First-principles data

crystal & symmetry & case & method & result \\
\hline
(001)-oriented tetragonal Cd$_{2}$GeSiP$_{4}$ surface & I$\bar{4}$ & outermost layer half a layer of P, subsurface CdGe, from the bulk band edges & HSE & ionization energy 5.86 eV \\
beta-strontium cyanamide & R$\bar{3}$m & O incorporated on the N sublattice, defect formation energy minimized over growth conditions & r2SCAN with HSE06 band edges & defect formation energy of the +1 charge state for E$_{F}$ at the valence band edge -0.58 eV; defect formation energy of the 0 charge state for E$_{F}$ at the valence band edge 2.41 eV; defect formation energy of the -1 charge state for E$_{F}$ at the valence band edge 5.57 eV \\